Computed values

formula & system & theory & remark & surface energy per unit area (mean of both faces, relative to the crystal and free NH3 and H2O at 0 K) [J/m^2] \\
\hline
free-standing (112) slab of tetragonal (P42/nmc) HfO$_{2}$ with 8 cation layers & indexed on a 3.6 × 3.6 × 5.2 Å cell, with 1 × (3 O replaced by 2 N) on each face per 36 Å² cell & one-shot HSE06 on r2SCAN+rVV10 orbitals and geometries & not checked against measurements; it may have no barrier to the lower form; only metastable & 3.35 \\